First-principles data

Ca on 1-plane MgS on InP(110) by DFT (PBEsol) → work of separation 1.20 J/m²
TiN on 1.8 nm HfO2 and 0.5 nm SiO2, oxygen plane with 3 N, contact plane with 4 Re by DFT (PBE) → work of separation 6.19 J/m²
Ru Σ7(21-30) GB + Pd by our DFT code (PBE) → work of separation 4.56 J/m², embrittling potency 0.773 eV per solute, segregation energy of the least bound solute -0.679 eV, boundary expansion 0.805 Å
Zr-doped Cu Σ11(113) grain boundary by our DFT code (PBE) → work of separation 2.91 J/m², segregation energy -0.568 eV per solute, embrittling potency -0.194 eV per solute, segregation energy of the least bound solute -0.568 eV
MoC gate on 2.2 nm of HfO2 over 1 nm of SiO2 with a capping plane containing 2 Y and a contact plane containing 1 Ta and 3 Ti by DFT (PBE) → work of separation 5.26 J/m²
B-type CoSi2 contact to 3 × 10²⁰ cm⁻³ doped Si with 1/3 monolayer of B in atomic plane 2 by our DFT code (PBE) → work of separation 2.65 J/m², Fermi level's depth in the slab's own bands 0.071 eV, log10 of the n-type contact resistivity -8.57 Ω cm², log10 of the p-type contact resistivity -9.22 Ω cm²
Cu Σ5(100) twist with B by VASP (PBEsol) → work of separation 3.30 J/m², segregation energy -1.80 eV per solute, segregation energy of the least bound solute -1.80 eV, boundary expansion 0.427 Å
copper Σ5(210) tilt boundary with oxygen and yttrium impurities by our DFT code (PBE) → work of separation 1.49 J/m², segregation energy -2.48 eV per solute, boundary expansion 1.38 Å
WC gate on 2.2 nm HfO2 with a 0.7 nm SiO2 interfacial layer and 3 C in the oxygen plane by DFT (PBEsol) → work of separation 8.18 J/m²
copper Σ5(210) tilt boundary with boron and yttrium impurities by VASP (PBEsol) → work of separation 3.13 J/m², segregation energy -1.73 eV per solute, boundary expansion 1.10 Å
Y3Si5 contact to 3 × 10²⁰ cm⁻³ doped Si with 1/3 monolayer of Sn in atomic plane 1 by DFT (PBEsol) → work of separation 2.80 J/m², Fermi level's depth in the slab's own bands 0.00 eV
TiC on 1.8 nm HfO2 and 0.7 nm SiO2, oxygen plane with 1 N, contact plane with 4 Hf by DFT (PBEsol) → work of separation 5.43 J/m²
A-type NiSi2/Si (Co first, doping 3 × 10²⁰ cm⁻³) by DFT (PBEsol) → work of separation 2.50 J/m², Fermi level's depth in the slab's own bands 0.00 eV
NbN gate on 2.5-nm-thick HfO2 and 0.4-nm-thick SiO2 with a capping plane containing 2 Sc and an oxygen plane containing 3 N by DFT (PBE) → work of separation 5.75 J/m²
Zr Σ7(21-30) GB + Ru by our DFT code (PBE) → work of separation 2.91 J/m², segregation energy -1.53 eV per solute, segregation energy of the least bound solute -1.53 eV, boundary expansion 0.262 Å
Zr3Si5 contact to 3 × 10²⁰ cm⁻³ doped Si with 1/3 monolayer of Be in atomic plane 2 by DFT (PBEsol) → work of separation 2.71 J/m²
B- and Nb-decorated Σ7(21-30) boundary of Ru by VASP (PBEsol) → work of separation 5.75 J/m², segregation energy -1.79 eV per solute, embrittling potency -0.011 eV per solute
copper Σ5(210) tilt boundary with calcium and sulfur impurities by DFT (PBE) → work of separation 1.39 J/m², segregation energy -1.83 eV per solute, embrittling potency 0.872 eV per solute, segregation energy of the least bound solute -1.90 eV
Sc3Si5 contact to 3 × 10²⁰ cm⁻³ doped Si with 1/3 monolayer of In in atomic plane 1 by our DFT code (LDA) → work of separation 2.91 J/m², Fermi level's depth in the slab's own bands 0.00 eV, log10 of the n-type contact resistivity -9.23 Ω cm², log10 of the p-type contact resistivity -8.88 Ω cm²
HfN gate on 2.2 nm HfO2 with a 0.7 nm SiO2 interfacial layer and 3 C in the oxygen plane by DFT (PBEsol) → work of separation 9.24 J/m²
HKMG stack (ZrN gate, 1.8 nm HfO2, 0.7 nm SiO2 interlayer) with 1 Zr at the cap plane, 3 atom(s) missing from the O plane, 4 missing from the contact plane and 1 C present in the second plane by PBEsol rigid separation → work of separation 8.75 J/m²
junction with 1 atomic layers of BeTe sandwiched between Ir and Si(110) by DFT (PBEsol) → work of separation 2.14 J/m²